Computed values

According to PBE+D3(BJ), zinc gallium sulfide (ZnGa2S4) (Fd-3m, #227) has a ΔE relative to I-4 of 85.05 meV per atom.